Calculated properties

According to r2SCAN+rVV10, an individual Zn atom on an uncovered ZrN(100) substrate (remark: the program warned about an electronic state) has a distance to the nearest N atom (at its lowest site) of 2.16 Å, a height above the clean surface's outermost atom (at its lowest site) of 2.02 Å, a Bader charge (at its lowest site) of -0.37 e and a magnitude of its Hirshfeld spin moment (at its lowest site) of 0.00 μB.
According to r2SCAN+rVV10 on r2SCAN geometries, decohesion between adjacent (111) planes in MgO (space group #225) (cut between atomic planes 1.21 Å apart, with O outermost on one side and Mg on the other) (remark: not checked against measurements; may depend on the slab's thickness) has a relaxed work of separation (both faces together, in the 1×1 cell) of 12.05 J/m² and a rigid work of separation (both faces together, unrelaxed) of 12.83 J/m².